DFT results

Task: estimate the r²SCAN result for a random mixed crystal of Hf₀.₅Np₀.₅N (Fm3̄m).
Answer: mean sizes of spin moments in atomic spheres (Np) 2.79 μB and mean sizes of spin moments in atomic spheres (N) 0.06 μB